{"formula": "sulfur", "sg": "R-3, no. 148", "expt.": "density 2.14 g/cm³ (epsilon rhombohedral (S6 rings)); S (Fddd): cohesive energy 277 kJ/mol (sublimation enthalpy to atoms at 298 K)", "xc": "r2SCAN+rVV10", "ρ [g/cm³]": 2.30, "E_coh per atom [eV per atom]": 3.04}
{"formula": "B2O2S", "sg": "R32, no. 155", "xc": "derived from diffusion Monte Carlo on cohesion (with LDA's fixed nodes) and from the RPA on formation and cohesion (on r2SCAN's orbitals)", "cohesive energy missed by the RPA [eV per atom]": 0.38}
{"formula": "Sr2LaSi", "sg": "Cmcm, no. 63", "xc": "DFT-r2SCAN", "E_f [eV per atom]": -0.35}
{"formula": "NiCoSnO5", "sg": "P-1, no. 2", "xc": "r2SCAN+U+rVV10", "maximum on-site magnetic moment [μB]": 1.10, "magnetization [T]": 0.00, "energy change from FM to the most stable non-FM ordering [meV per magnetic atom]": -7}